First-principles data

DFT-PBE predicts that InBSb2 (space group P-4m2) has an E_form of 0.4 eV atom⁻¹.